formula, space group, case, method, remark, surface energy [J/m²]
LaMgSi₂, No. 141, "(110)-oriented surface, 4.5-Å-thick slab", MACE-MPA-0 (machine-learned potential), -, 1.0
Al₂ZnAu₈, No. 2, "(001)-oriented surface, 13.2-Å-thick slab", r²SCAN+SOC, doubtful: it includes the strain energy of another functional's geometry, 1.0